First-principles data

| compound | functional | mean Bader basin volume (Ni) [Å³] | mean Bader basin volume (S) [Å³] |
|---|---|---|---|
| rhombohedral trinickel disulphide | r2SCAN | 10.8 | 16.6 |